With r2SCAN meta-GGA, we obtain for Mo₃Li₂Na₅O₁₀ [C2/m, monoclinic] a ΔH_f of -2.04 eV per atom.
Experimentally, NiFe2O4 (Fd-3m) has a density of 5.38 g/cm³ (theoretical (fully dense) density). Calculations on NiFe2O4 [Imma] with r2SCAN+U yield a density ρ of 5.28 g cm⁻³.
With HSE06 hybrid DFT, we obtain for sodium tungstate [Fd-3m, cubic] a calculated direct gap E_g^dir of 6.76 eV.
With DFT (PBEsol), we obtain for Sc₂ZnSe₄ spinel (compare: mixture) a V_0 (PBEsol) of 23.11 Å³ per atom and a PBEsol formation energy of -1.404 eV per atom.
With r2SCAN meta-GGA, we obtain for YPtZn2 [Pmmn] a net magnetization of 0.00 μB per atom.
When B6O (R-3m) is measured, the density is 2.601 g/cm³. With r2SCAN+rVV10, we obtain for B6O [R-3m] a density ρ of 2.63 g cm⁻³, an energy relative to competing phases of -42 meV/atom and a cohesion energy of 6.57 eV per atom.
With DD-r2SCANH with spin-orbit coupling, we obtain for PaCsS₃ [Pm-3m, cubic] a calculated band gap of 1.97 eV.
Calculations on RbCu4Cl5 [I-4] with HSE06 hybrid DFT yield a mean atomic volume of 23.5 Å³ per atom.